HSE06 on r2SCAN geometries run on amorphous In-Ga-Zn oxide (In:Ga:Zn = 1:1:2), O atom (bonded to 1 Ga and 2 Zn; 2.99 Å from the defect) at an O vacancy with one H 2.2 Å away (charge -1; as H on metal; the missing O was bonded to 2 Ga and 1 Zn; the metals nearest to the vacant site are Ga at 1.6 Å, Zn at 1.7 Å, Ga at 2.7 Å, Zn at 3.1 Å and Zn at 3.2 Å) (remark: such values missed their lab check; a learned potential made the glass; metals trap two of the electrons, and in HSE06 such forms are almost never as stable as charge +1; includes a lasting rearrangement of the glass) finished: electric quadrupole coupling constant C_Q of the O-17 nucleus = 5.07 MHz
r²SCAN run on amorphous In-Ga-Zn-O (In:Ga:Zn = 2:3:1), O atom (bonded to 3 In and 1 Ga; 2.96 Å from the defect) at an O vacancy (charge 0; the missing O was bonded to 2 In and 2 Ga; nearest metals Ga at 1.6 Å, In at 1.8 Å, In at 2.5 Å, Ga at 2.8 Å and Zn at 2.9 Å) (remark: such values missed their lab check; a learned potential made the glass; the sign means little, as η is near 1) finished: electric quadrupole coupling constant C_Q of the O-17 nucleus = -2.96 MHz, quadrupole asymmetry parameter η = 0.98
r²SCAN run on amorphous In-Ga-Zn-O (In:Ga:Zn = 3:2:1), O atom (bonded to 1 In and 2 Ga; 2.87 Å from the defect) at an O vacancy holding one H (charge -1; as H on metal; the missing O was bonded to 2 In and 2 Ga; nearest metals Ga at 1.6 Å, Ga at 1.7 Å, In at 2.5 Å, In at 2.9 Å and In at 3.5 Å) (remark: such values missed their lab check; a learned potential made the glass; metals trap two of the electrons, and in HSE06 such forms are almost never as stable as charge +1; includes a lasting rearrangement of the glass) finished: electric quadrupole coupling constant C_Q of the O-17 nucleus = 4.40 MHz, quadrupole asymmetry parameter η = 0.57
r²SCAN run on amorphous In-Ga-Zn-O (In:Ga:Zn = 1:1:4), O atom (neighbours Zn at 1.88 Å (which has 4 O), Zn at 2.01 Å (4 O), In at 2.17 Å (4 O), In at 2.38 Å (4 O); 2.62 Å from the defect) at an O vacancy holding one H (charge -1; as H on metal; the missing O was bonded to 1 In, 1 Ga and 2 Zn; nearest metals Ga at 1.9 Å, Zn at 2.1 Å, In at 2.4 Å, Zn at 2.6 Å and In at 3.3 Å) (remark: such values missed their lab check; a learned potential made the glass; it may ionize in a larger cell; metals trap two of the electrons, and in HSE06 such forms are almost never as stable as charge +1) finished: electric quadrupole coupling constant C_Q of the O-17 nucleus = -1.91 MHz, quadrupole asymmetry parameter η = 0.82